Computed values

C4MoSi3 (space group P3m1, No. 156) by DFT (PBEsol) -> volume 11 Å³/atom